Computed values

Task: estimate the PBEsol result for CdSbAlS4 in I-4, No. 82.
Answer: calculated band gap 0.8 eV

Q: What does PBE give for MgZnSn2O6 in R3 (+2.4% biaxial strain in the (0001) plane)?
A: The calculated band gap is 1.8 eV.

Q: What does PBEsol give for PbSi9 in I-4, No. 82?
A: The calculated band gap is 0.4 eV.

In the lab, unstrained HgCl (I4/mmm) shows a band gap of 3.5 eV.
Task: estimate the PBEsol+D3(BJ) result for calomel (HgCl) (+2% biaxial strain in the (100) plane).
Answer: calculated band gap 2.2 eV